First-principles data

Task: estimate the r2SCAN meta-GGA result for a Zn atom (neighbours O at 1.94, 2.04, 2.06 and 2.16 Å; nearest metal Ga at 3.02 Å; 4.23 Å from the defect) at an O vacancy (charge +1; the missing O was bonded to 1 Ga and 2 Zn; nearest metals Ga at 1.6 Å, Zn at 1.7 Å, Zn at 2.6 Å, Ga at 3.0 Å and Zn at 3.7 Å) in amorphous In-Ga-Zn-O (In:Ga:Zn = 1:3:6) (remark: not checked against measurements; a learned potential made the glass; the isotropic part lacks core polarization; this form is never the stable one in HSE06).
Answer: isotropic value of the ⁶⁷Zn hyperfine A tensor 2.4 MHz, zinc-67 principal hyperfine parameter A of smallest magnitude 1.8 MHz, ⁶⁷Zn hyperfine tensor eigenvalue of second-largest magnitude 2.6 MHz and ⁶⁷Zn hyperfine coupling Azz (largest-magnitude principal value) 3.0 MHz

Task: estimate the r2SCAN meta-GGA result for a Zn atom (neighbours O at 1.92, 2.07, 2.12 and 2.18 Å; H at 1.97 Å; nearest metal Ga at 3.19 Å; 1.97 Å from the defect) at interstitial H (charge 0; as H on metal; nearest metals Zn at 2.0 Å, Ga at 2.5 Å, Zn at 2.6 Å, Ga at 2.8 Å and Ga at 3.2 Å) in InGaZnO4 (amorphous) (remark: a learned potential made the glass; the structure isn't a minimum in HSE06; the isotropic part lacks core polarization; this form is never the stable one in HSE06).
Answer: isotropic value of the ⁶⁷Zn hyperfine A tensor -11.5 MHz, zinc-67 principal hyperfine parameter A of smallest magnitude -4.8 MHz, ⁶⁷Zn hyperfine tensor eigenvalue of second-largest magnitude -13.8 MHz and ⁶⁷Zn hyperfine coupling Azz (largest-magnitude principal value) -15.9 MHz

Task: estimate the LAK on r2SCAN geometries result for a Zn atom (neighbours O at 1.94, 1.94 and 1.98 Å; nearest metal Zn at 2.93 Å; 1.85 Å from the defect) with the most spin in its sphere at an O vacancy (charge +1; the missing O was bonded to 1 In and 3 Zn; nearest metals Zn at 1.9 Å, Zn at 2.0 Å, Zn at 2.4 Å, In at 2.6 Å and Zn at 3.1 Å) in amorphous In-Zn-O with In:Zn = 1:3 (remark: not checked against measurements; a learned potential made the glass; it may ionize in a larger cell; the isotropic part lacks core polarization; this form is never the stable one in HSE06).
Answer: isotropic value of the ⁶⁷Zn hyperfine A tensor 158 MHz, zinc-67 principal hyperfine parameter A of smallest magnitude 150 MHz, ⁶⁷Zn hyperfine tensor eigenvalue of second-largest magnitude 153 MHz and ⁶⁷Zn hyperfine coupling Azz (largest-magnitude principal value) 172 MHz

Task: estimate the LAK on r2SCAN geometries result for a Zn atom (neighbours O at 1.88, 1.93 and 1.98 Å; H at 1.59 Å; nearest metal Ga at 2.97 Å; 1.59 Å from the defect) at interstitial H (charge 0; as H on metal; nearest metals Zn at 1.6 Å, Zn at 1.7 Å, Zn at 2.6 Å, Zn at 2.7 Å and Ga at 3.3 Å) in amorphous Ga-Zn oxide (Ga:Zn = 1:5) (remark: a learned potential made the glass; the structure isn't a minimum in HSE06; the isotropic part lacks core polarization; this form is never the stable one in HSE06).
Answer: isotropic value of the ⁶⁷Zn hyperfine A tensor 12.1 MHz, zinc-67 principal hyperfine parameter A of smallest magnitude 0.8 MHz, ⁶⁷Zn hyperfine tensor eigenvalue of second-largest magnitude 5.9 MHz and ⁶⁷Zn hyperfine coupling Azz (largest-magnitude principal value) 29.4 MHz

Q: What does r2SCAN meta-GGA give for a Zn atom (neighbours O at 1.94, 1.96, 1.96 and 2.03 Å; nearest metal Zn at 2.64 Å; 3.41 Å from the defect) at an O vacancy (charge +1; the missing O was bonded to 1 Ga and 2 Zn; nearest metals Ga at 1.7 Å, Zn at 1.9 Å, Zn at 2.8 Å, Ga at 3.3 Å and Zn at 3.4 Å) in amorphous In-Ga-Zn-O (In:Ga:Zn = 1:1:4) (remark: not checked against measurements; a learned potential made the glass; the isotropic part lacks core polarization; this form is never the stable one in HSE06)?
A: The isotropic value of the ⁶⁷Zn hyperfine A tensor is -9.3 MHz, the zinc-67 principal hyperfine parameter A of smallest magnitude is -9.2 MHz, the ⁶⁷Zn hyperfine tensor eigenvalue of second-largest magnitude is -9.3 MHz and the ⁶⁷Zn hyperfine coupling Azz (largest-magnitude principal value) is -9.5 MHz.

Q: What does HSE06 on r2SCAN geometries give for a Zn atom (neighbours O at 1.92, 1.98 and 1.99 Å; nearest metal Ga at 2.73 Å; 1.93 Å from the defect) at an O vacancy (charge +1; the missing O was bonded to 1 Ga and 3 Zn; nearest metals Zn at 1.9 Å, Zn at 1.9 Å, Ga at 2.0 Å, Zn at 2.1 Å and Zn at 3.7 Å) in amorphous Ga-Zn oxide (Ga:Zn = 1:1) (remark: not checked against measurements; a learned potential made the glass; the isotropic part lacks core polarization; this form is never the stable one in HSE06)?
A: The isotropic value of the ⁶⁷Zn hyperfine A tensor is 140 MHz, the zinc-67 principal hyperfine parameter A of smallest magnitude is 133 MHz, the ⁶⁷Zn hyperfine tensor eigenvalue of second-largest magnitude is 135 MHz and the ⁶⁷Zn hyperfine coupling Azz (largest-magnitude principal value) is 152 MHz.

Task: estimate the LAK on r2SCAN geometries result for a Zn atom (neighbours O at 1.95, 2.04, 2.06 and 2.08 Å; nearest metal Zn at 2.92 Å; 4.07 Å from the defect) at an O vacancy holding one H (charge 0; as H on metal; the missing O was bonded to 4 Zn; nearest metals Zn at 1.7 Å, Zn at 2.0 Å, Zn at 2.3 Å, Zn at 2.7 Å and Zn at 3.2 Å) in amorphous Ga-Zn-O with Ga:Zn = 1:2 (remark: not checked against measurements; a learned potential made the glass; it may ionize in a larger cell; the isotropic part lacks core polarization; this form is never the stable one in HSE06).
Answer: isotropic value of the ⁶⁷Zn hyperfine A tensor 2.0 MHz, zinc-67 principal hyperfine parameter A of smallest magnitude -1.2 MHz, ⁶⁷Zn hyperfine tensor eigenvalue of second-largest magnitude 1.9 MHz and ⁶⁷Zn hyperfine coupling Azz (largest-magnitude principal value) 5.5 MHz

Q: What does LAK on r2SCAN geometries give for a Zn atom (neighbours O at 1.86, 1.89 and 1.91 Å; nearest metal Zn at 2.89 Å; 1.98 Å from the defect) at an O vacancy (charge +1; the missing O was bonded to 2 Ga and 2 Zn; nearest metals Ga at 1.8 Å, Zn at 2.0 Å, Zn at 2.2 Å, Ga at 2.3 Å and Ga at 3.2 Å) in amorphous Ga-Zn-O with Ga:Zn = 5:1 (remark: not checked against measurements; a learned potential made the glass; the isotropic part lacks core polarization; this form is never the stable one in HSE06)?
A: The isotropic value of the ⁶⁷Zn hyperfine A tensor is 7.3 MHz, the zinc-67 principal hyperfine parameter A of smallest magnitude is 0.3 MHz, the ⁶⁷Zn hyperfine tensor eigenvalue of second-largest magnitude is 3.7 MHz and the ⁶⁷Zn hyperfine coupling Azz (largest-magnitude principal value) is 17.9 MHz.